ωB97X-D3(BJ) run on transition state of the gas-phase protolysis Sc(Me-amd)Cp2 + HCl → ScCp2Cl + HMe-amd, singlet path, step 2 of 2; HMe-amd: N,N'-dimethylacetamidine, Me-amd: N,N'-dimethylacetamidinate finished: magnitude of the imaginary wavenumber = 64 cm⁻¹, sum of Hirshfeld atomic charges Σq over the fragment from reactant 1 = 0.43 e
ωB97X-D3(BJ) run on gas-phase insertion transition state [Si(CH₃)₄···SiHCl]‡ leading to CH₃SiHClSi(CH₃)₂CH₃, S = 0 pathway finished: magnitude of the imaginary wavenumber = 342 cm⁻¹, sum of Hirshfeld atomic charges Σq over the fragment from reactant 1 = 0.12 e
ωB97X-D3(BJ) run on transition state for protolytic elimination of HF from MoF₅ + CH₃CH(CH₃)OH to form Mo(CH₃CH(CH₃)O)F₄ in the gas phase, on the doublet surface finished: magnitude of the imaginary wavenumber = 674 cm⁻¹, sum of Hirshfeld atomic charges Σq over the fragment from reactant 1 = -0.13 e, spin density summed over the first reactant's atoms = 0.98
ωB97X-D3(BJ) run on activated complex in the gas-phase protolytic reaction between Ta(OH)Cl₄ and H₂O that yields Ta(OH)₂Cl₃ and HCl, S = 0 pathway finished: magnitude of the imaginary wavenumber = 466 cm⁻¹, sum of Hirshfeld atomic charges Σq over the fragment from reactant 1 = 0.00 e
ωB97X-D3(BJ) run on the transition state of the gas-phase ligand exchange SiH(N(CH3)2)3 + Zn(C2H5)2 → SiH(CH2CH3)(N(CH3)2)2 + Zn(N(CH3)2)(C2H5), singlet path finished: magnitude of the imaginary wavenumber = 170 cm⁻¹, additional inter-reactant N–Zn bond distance = 2.18 angstrom, Mayer bond order of the extra nitrogen–zinc bond connecting the two reactant fragments = 0.31, sum of Hirshfeld atomic charges Σq over the fragment from reactant 1 = 0.03 e
ωB97X-D3(BJ) run on activated complex in the gas-phase protolytic reaction between Ni(CH₂CHCH₂)₂ and HI that yields Ni(CH₂CHCH₂)I and CH₃CHCH₂, S = 0 pathway finished: magnitude of the imaginary wavenumber = 374 cm⁻¹, additional inter-reactant Ni–H bond distance = 1.60 angstrom, Mayer bond order of the extra nickel–hydrogen bond connecting the two reactant fragments = 0.32, sum of Hirshfeld atomic charges Σq over the fragment from reactant 1 = 0.08 e
ωB97X-D3(BJ) run on transition state of the gas-phase reaction MoH2Cp2 + SiH(OSiH3)3 → MoH(Si(OSiH3)3)Cp2 + H2, singlet path; second reactant: a molecular model of a hydride; surface modeled: silica finished: magnitude of the imaginary wavenumber = 457 cm⁻¹, additional inter-reactant Mo–H bond distance = 2.74 angstrom, Mayer bond order of the extra molybdenum–hydrogen bond connecting the two reactant fragments = 0.14, additional inter-reactant H–Si bond distance = 1.86 angstrom, Mayer bond order of the extra hydrogen–silicon bond connecting the two reactant fragments = 0.28, sum of Hirshfeld atomic charges Σq over the fragment from reactant 1 = 0.20 e
ωB97X-D3(BJ) run on transition structure for formation of Ti(C₂H₅)(CH₃)Cl₂ and Al(C₂H₅)₂Cl via gas-phase ligand exchange of Ti(CH₃)Cl₃ with Al(C₂H₅)₃, 2-step reaction in the singlet state, step 1 finished: magnitude of the imaginary wavenumber = 59 cm⁻¹, sum of Hirshfeld atomic charges Σq over the fragment from reactant 1 = 0.19 e
ωB97X-D3(BJ) run on transition state of the gas-phase protolysis Ir(MeCp)(chd) + HBr → Ir(chd)Br + MeCpH, singlet path; MeCpH: 1-methylcyclopentadiene, chd: 1,3-cyclohexadiene finished: magnitude of the imaginary wavenumber = 190 cm⁻¹, sum of Hirshfeld atomic charges Σq over the fragment from reactant 1 = 0.56 e
ωB97X-D3(BJ) run on activated complex in the gas-phase protolytic reaction between Ta(OH)₃I₂ and H₂O that yields Ta(OH)₄I and HI, 2-step reaction in the singlet state, step 1 finished: magnitude of the imaginary wavenumber = 76 cm⁻¹, sum of Hirshfeld atomic charges Σq over the fragment from reactant 1 = -0.14 e
ωB97X-D3(BJ) run on transition state of the gas-phase silylation Ti(N(CH3)2)2Cl2 + Si2H6 → Ti(N(CH3)2)(SiH3)Cl2 + SiH3N(CH3)2, S = 0 pathway finished: magnitude of the imaginary wavenumber = 196 cm⁻¹, additional inter-reactant Ti–Si bond distance = 2.68 angstrom, Mayer bond order of the extra titanium–silicon bond connecting the two reactant fragments = 0.34, sum of Hirshfeld atomic charges Σq over the fragment from reactant 1 = 0.07 e
ωB97X-D3(BJ) run on activated complex in the gas-phase protolytic reaction between Hf(CH₃O)₃I and HI that yields Hf(CH₃O)₂I₂ and CH₃OH, S = 0 pathway finished: magnitude of the imaginary wavenumber = 156 cm⁻¹, sum of Hirshfeld atomic charges Σq over the fragment from reactant 1 = -0.03 e